When W₄Cr₉ (space group #166) is calculated with HSE06 hybrid DFT, the density of states within about 0.4 eV of the Fermi level is 0.678 states/eV per atom.